We ran PBEsol on HSE06 geometries on Al on In's site with added H (charge +1; 1.0 Å into the amorphous HfO2 from the interface; nearest its centre are Al at 1.6 Å, H at 1.6 Å and O at 1.6 Å) in a stack of amorphous HfO2 on amorphous In2O3 (remark: atoms' shifts narrowly missed their lab check; one small model of the interface) and found that its Hf 4f ΔBE due to the defect (initial state, single atom, r = 3.9 Å from the defect centre) is 0.33 eV, its In 3d ΔBE due to the defect (initial state, single atom, r = 3.9 Å from the defect centre) is 0.18 eV, its O 1s ΔBE due to the defect (initial state, single atom, r = 4.0 Å from the defect centre) is 0.09 eV, its Hf 4f ΔBE due to the defect (initial state, single atom, r = 4.1 Å from the defect centre) is 0.10 eV and its In 3d ΔBE due to the defect (initial state, single atom, r = 4.1 Å from the defect centre) is 0.17 eV.